DFT results

[LDA] MgPbSSe (R3m), +1.2% uniaxial strain parallel to [0001]: atomic volume = 22 Å³/atom
[HSE06] Pb3Si3N8 (P-6), -1.6% (0001) biaxial strain: calculated bandgap energy = 1.4 eV
[HSE06] Ir-Co-Ni compound IrCo3Ni (Imm2), +2% (010) biaxial strain: DOS within ~0.4 eV of E_F = 0.425 states/eV per atom, maximum local spin moment = 2.212 Bohr magnetons
[r2SCAN+D3(BJ)] C6H10O6 (C2), at 6 GPa (remark: doubtful): conduction-band effective mass = 5.32 m0